Simulation summary

Calculations on FeSi4Y2 [Amm2] with r2SCAN yield a mean Bader charge (Y) of 1.64 e, a mean Bader charge (Fe) of -0.77 e and a mean Bader charge (Si) of -0.63 e. With r2SCAN, we obtain for IrLa6Pt5 [C2/m] a mean Bader charge (La) of 1.54 e, a mean Bader charge (Ir) of -1.73 e and a mean Bader charge (Pt) of -1.50 e. With r2SCAN+U, we obtain for Ra2Cu2CmNbO8 [P4/mmm] a mean Bader charge (Ra) of 1.63 e, a mean Bader charge (Cu) of 1.08 e, a mean Bader charge (Cm) of 2.12 e, a mean Bader charge (Nb) of 2.85 e and a mean Bader charge (O) of -1.30 e. With r2SCAN+U, we obtain for ClCuGdO6Se2 [P-1] a mean Bader charge (Gd) of 2.27 e, a mean Bader charge (Cu) of 1.22 e, a mean Bader charge (Se) of 2.09 e, a mean Bader charge (Cl) of -0.66 e and a mean Bader charge (O) of -1.17 e. Calculations on CuF6NiRh [P4_2nm] with r2SCAN+U yield a mean Bader charge (Cu) of 1.14 e, a mean Bader charge (Ni) of 1.50 e, a mean Bader charge (Rh) of 1.51 e and a mean Bader charge (F) of -0.69 e. With r2SCAN, we obtain for Ni3AlSi2 [P-3m1] a mean Bader charge (Ni) of -0.81 e, a mean Bader charge (Al) of 2.17 e and a mean Bader charge (Si) of 0.13 e. With r2SCAN, we obtain for Ca3Pd2Pt [Cmmm] a mean Bader charge (Ca) of 1.35 e, a mean Bader charge (Pd) of -1.23 e and a mean Bader charge (Pt) of -1.58 e. With r2SCAN, we obtain for Ca3Ga3Ge2Pt [P-62m] a mean Bader charge (Ca) of 1.35 e, a mean Bader charge (Pt) of -1.56 e, a mean Bader charge (Ga) of 0.07 e and a mean Bader charge (Ge) of -1.35 e. With r2SCAN+rVV10, we obtain for C18H11F5 [P-1] a mean Bader charge (C) of 0.15 e, a mean Bader charge (H) of 0.05 e and a mean Bader charge (F) of -0.67 e. With r2SCAN, we obtain for AlCoFeIr [F-43m] a mean Bader charge (Fe) of 0.63 e, a mean Bader charge (Co) of -0.32 e, a mean Bader charge (Ir) of -2.41 e and a mean Bader charge (Al) of 2.10 e. Calculations on SnThZr2 [Cmcm] with r2SCAN yield a mean Bader charge (Th) of 1.24 e, a mean Bader charge (Zr) of 0.40 e and a mean Bader charge (Sn) of -1.87 e. With r2SCAN+rVV10, we obtain for Na8SSb2 [C2/m] a mean Bader charge (Na) of 0.79 e, a mean Bader charge (Sb) of -2.29 e and a mean Bader charge (S) of -1.73 e. Calculations on Ga3Sb3Y10 [P-62m] with r2SCAN yield a mean Bader charge (Y) of 1.36 e, a mean Bader charge (Ga) of -2.30 e and a mean Bader charge (Sb) of -2.09 e. With r2SCAN, we obtain for Cu2GaLa [R-3m] a mean Bader charge (La) of 1.41 e, a mean Bader charge (Cu) of -0.53 e and a mean Bader charge (Ga) of -0.34 e. With r2SCAN+rVV10, we obtain for Rb2K2ZnP2 [R-3m] a mean Bader charge (Rb) of 0.73 e, a mean Bader charge (K) of 0.76 e, a mean Bader charge (Zn) of 0.07 e and a mean Bader charge (P) of -1.52 e. With r2SCAN, we obtain for As5Co5Nb4 [I-4] a mean Bader charge (Nb) of 1.31 e, a mean Bader charge (Co) of -0.41 e and a mean Bader charge (As) of -0.64 e. Calculations on Ca3Er2N6U [C2/m] with r2SCAN yield a mean Bader charge (Ca) of 1.45 e, a mean Bader charge (Er) of 1.93 e, a mean Bader charge (U) of 2.45 e and a mean Bader charge (N) of -1.78 e. With r2SCAN, we obtain for InLa6Pd2 [Immm] a mean Bader charge (La) of 0.87 e, a mean Bader charge (Pd) of -1.73 e and a mean Bader charge (In) of -1.77 e. With r2SCAN, we obtain for BiO9Pa2Rb3 [P-3m1] a mean Bader charge (Rb) of 0.84 e, a mean Bader charge (Bi) of 2.58 e, a mean Bader charge (Pa) of 2.96 e and a mean Bader charge (O) of -1.23 e. With r2SCAN, we obtain for Al6Gd2PtSi4 [R-3m] a mean Bader charge (Gd) of 1.52 e, a mean Bader charge (Pt) of -4.41 e, a mean Bader charge (Al) of 1.89 e and a mean Bader charge (Si) of -2.49 e. Calculations on Rb2S6ThU [P2_1/c] with r2SCAN+rVV10 yield a mean Bader charge (Rb) of 0.84 e, a mean Bader charge (Th) of 2.35 e, a mean Bader charge (U) of 2.22 e and a mean Bader charge (S) of -1.04 e. With r2SCAN, we obtain for Al4Au4Mg5 [I4/m] a mean Bader charge (Mg) of 1.56 e, a mean Bader charge (Au) of -3.09 e and a mean Bader charge (Al) of 1.13 e. With r2SCAN+rVV10, we obtain for C7H3NO4Pb [P2_1/c] a mean Bader charge (Pb) of 1.53 e, a mean Bader charge (C) of 0.65 e, a mean Bader charge (O) of -1.26 e, a mean Bader charge (N) of -1.32 e and a mean Bader charge (H) of 0.10 e. With r2SCAN+rVV10, we obtain for Cl6K2Pt [I4/m] a mean Bader charge (K) of 0.88 e, a mean Bader charge (Pt) of 1.06 e and a mean Bader charge (Cl) of -0.47 e. With r2SCAN, we obtain for Sr11Ca3 [Immm] a mean Bader charge (Sr) of 0.23 e and a mean Bader charge (Ca) of -0.75 e. Calculations on AsCa2O12W2Y [I4_1/a] with r2SCAN yield a mean Bader charge (Ca) of 1.67 e, a mean Bader charge (Y) of 2.33 e, a mean Bader charge (W) of 3.03 e, a mean Bader charge (As) of 2.83 e and a mean Bader charge (O) of -1.21 e. With r2SCAN+U, we obtain for Mg2MoO6U [R3] a mean Bader charge (Mg) of 1.76 e, a mean Bader charge (U) of 2.79 e, a mean Bader charge (Mo) of 1.99 e and a mean Bader charge (O) of -1.38 e. With r2SCAN, we obtain for B2FeRhRu4Sc2 [P4/mbm] a mean Bader charge (Sc) of 1.60 e, a mean Bader charge (Fe) of 0.37 e, a mean Bader charge (Ru) of -0.60 e, a mean Bader charge (Rh) of -0.59 e and a mean Bader charge (B) of -0.28 e. With r2SCAN, we obtain for NOTi4 [I4_1md] a mean Bader charge (Ti) of 0.89 e, a mean Bader charge (O) of -1.52 e and a mean Bader charge (N) of -2.03 e. Calculations on UMn2Al10 [Cmcm] with r2SCAN yield a mean Bader charge (U) of 1.14 e, a mean Bader charge (Mn) of -1.97 e and a mean Bader charge (Al) of 0.28 e. Calculations on As3Ba2La4O2 [I4/mmm] with r2SCAN+rVV10 yield a mean Bader charge (Ba) of 1.31 e, a mean Bader charge (La) of 1.47 e, a mean Bader charge (As) of -1.88 e and a mean Bader charge (O) of -1.43 e. With r2SCAN, we obtain for GeHfNi2 [P6_3/mmc] a mean Bader charge (Ni) of -0.71 e, a mean Bader charge (Hf) of 1.72 e and a mean Bader charge (Ge) of -0.30 e.